* SiO2(101) (α-cristobalite, 4.9 single silanols/nm²), band of the Si-O stretch of O bonded to Hf and Si (mixed with the Hf-O stretch of O bonded to Hf and Si; one mode per cell) at the reacting site after the step O-H* + HfI4 → O-HfI3* + HI, in-plane cell area of 1.6 nm²: rev-vdW-DF2 (remark: the product may have lower forms) mean length of the bonds involved in the stretch 1.633 Å